Q: What does transition-state theory on rev-vdW-DF2//r²SCAN+rVV10 give for the reaction Ru(tmm)(CO)3 → Ru(tmm)(CO)2* + CO* (Ru(tmm)(CO)3 = tricarbonyl(trimethylenemethane)ruthenium) at a full inhibitor layer of 1,3-dimethylimidazol-2-ylidene (bound by IMe → C5H7N2* + ½ H2; 3.4 per nm²), less one molecule per cell, on Cu(111) (clean surface) (cell footprint 1.48 nm², gas pressure set to 10 Pa) (remark: not checked against measurements; the inhibitors move aside, over an unknown barrier; with estimated vibrations)?
A: The Arrhenius activation energy E$_a$ with the adsorbed state as initial state, T = 250 °C is 1.22 eV, the log10 of the rate constant from the adsorbed state in s⁻¹ at 250 °C is 1.3, the log10 of the reverse rate constant in s⁻¹ at 250 °C is 7.1 and the log10 of the forward rate per site in s⁻¹ at 250 °C, ignoring the reverse reaction is -9.2.

Q: What does LAK give for ThMn12-type TiBe$_{12}$ (at the r2SCAN equilibrium geometry)?
A: The ρλ along the a axis at constant λ is 16.8 ×10⁻¹⁶ Ω m², the (ρ₀λ)_c, constant mean free path is 7.91 ×10⁻¹⁶ Ω m² and the constant-mean-free-path ρλ (harmonic mean over the three principal axes) is 12.2 ×10⁻¹⁶ Ω m².